PBEsol gives MoMn (space group No. 65) an average DOS within approximately ±0.2 eV of the Fermi level of 1.003 states/eV per atom, a mean carrier speed at the Fermi energy of 4.233 10⁵ m/s, a spin polarization P close to the Fermi level of 39.09 % and a maximum local spin moment of 1.530 μ_B.

PBE gives VNbO4 (space group No. 65) ((100) plane strained biaxially by +1%, remaining dimensions unchanged) an average DOS within approximately ±0.2 eV of the Fermi level of 0.575 states/eV per atom, a spin polarization P close to the Fermi level of 87.35 %, a maximum local spin moment of 1.647 μ_B, a strain-induced change in total energy of 2.979 meV per atom and a mean biaxial stress (tension positive) of 4.570 GPa.